initially bare TiN(100), after adsorbing 2.8 I per nm², 0.71 nm² cell | r2SCAN+rVV10 | number of back bonds broken in the simulation cell: 0
fluorine-passivated α-Al2O3(0001) with 10.2 fluorine atoms per nm², ligand transfer F* + GaCl3 → Cl* + GaFCl2, which hands Cl to a top Al atom (originally bonded to 2 O and 2 F), 1.37 nm² supercell | r2SCAN+rVV10 (remark: the starting site has a lower form) | q_TS(Al) of the reacting atom (Bader): 2.58 e | q_TS(F) of the reacting atom (Bader): -0.82 e | q_TS(Ga) of the reacting atom (Bader): 1.76 e | q_TS(Cl) of the reacting atom (Bader): -0.77 e
Ge(111), with one Cl on each top Ge atom, after adsorbing 9.6 Cl per nm², 1.25 nm² cell | r2SCAN+rVV10 (remark: a rebuilt layer, which a real surface needn't reach) | number of back bonds broken in the simulation cell: 24
near-interface V_C at the polar faces of 4H-SiC under nitrided SiO2, 1.3 Å into the 4H-SiC from interface 1, the Si face, (0001), of 4H-SiC against nitrided SiO2, at a site bonded to 4 Si | HISS (remark: one site in one model; the defect moves or rebonds away from this site; the same calculation in HSE06 missed its lab check) | E(+2/+1) − E_V in terms of the 4H-SiC valence band edge: 1.96 eV | E(+1/0) − E_V in terms of the 4H-SiC valence band edge: 2.40 eV